First-principles data

Calculations on GeSiO₄ in Cc (+1.6% biaxial strain parallel to (001)) with DFT (PBEsol) yield an average electron effective mass of 0.58 m_e.

Calculations on beta-Si3N4 in P63/m (-2.25% biaxial strain in the (10-10) plane) with GFN1-xTB (tight binding) yield an average electron effective mass of 1.22 m_e. As measured, Si3N4 (amorphous) has an electron mass of 0.5 m_e (film, approximate value).

With r2SCAN meta-GGA, we obtain for BaAl₂ZrO₆ in I-42m an average electron effective mass of 1.84 m_e.

Calculations on H₂S in P4₂nm with rev-vdW-DF2 yield an average electron effective mass of 0.36 m_e.

With DFT (PBEsol), we obtain for GeSi₂O₆ in C2 (-2.4% axial strain in the [001] direction) an average electron effective mass of 0.53 m_e.

With mBJ, we obtain for PbZnO₂ in P4mm (+1.2% axial strain in the [110] direction) an average electron effective mass of 0.74 m_e.

With DFT (PBE), we obtain for Hf₅SiN₈ in I-4 an average electron effective mass of 2.03 m_e.

Calculations on GeSc₂Se₂Te₂ in I-4m2 with mBJ yield an average electron effective mass of 0.54 m_e.

Calculations on ZnCO₃ in R-3c (with the lattice vectors of CdCO₃) with GLLB-SC yield an average electron effective mass of 0.60 m_e.

With revPBE, we obtain for B1 NaI an average electron effective mass of 0.30 m_e.

Calculations on RbNaLi₂O₂ in Pmn2₁ (ε = +2.4% along [001], all other strain components zero) with DFT (PBEsol) yield an average electron effective mass of 0.45 m_e.

With DFT (PBEsol), we obtain for Na₂Zn₂O₃ in P4₃2₁2 (+2% biaxial strain parallel to (100)) an average electron effective mass of 0.24 m_e.

Calculations on MgZnCl₄ in P2/m with DFT-LDA yield an average electron effective mass of 0.43 m_e.

Calculations on quartz-type GeO₂ (-1.5% axial strain in the [1-100] direction) with WC yield an average electron effective mass of 0.40 m_e.

Calculations on strontianite (SrCO3) in Pnma with DFT (PBEsol) yield an average electron effective mass of 1.01 m_e.

Calculations on ScAgSe₂ in R3m (with the lattice vectors of ScAgS₂) with DFT (PBE) yield an average electron effective mass of 0.54 m_e.